r²SCAN run on TbRh2Pd2Cd3 (#224) finished: density ρ = 10.94 g cm⁻³, ΔE vs. competing phases = 24 meV/atom, electronic density of states at the Fermi level N(EF) = 0.40 per eV per atom
r²SCAN run on Cs2CuBeF6 (#166) finished: density ρ = 3.42 g cm⁻³, ΔE vs. competing phases = 126 meV/atom, atomisation energy per atom = 4.18 eV/atom